- V<sub>2</sub>HfO<sub>6</sub> (C2/m): r2SCAN+U sizes of spin moments (with spin-orbit coupling, V) 0.73 μB
- Rb2Li2PuO4 (C2/m): r2SCAN shifted to the HSE06 gap refractive index at long wavelengths 1.80, electronic permittivity 3.26, refractive index at 589 nm 1.83, birefringence at long wavelengths 0.089, birefringence at 589 nm 0.100, Abbe number 39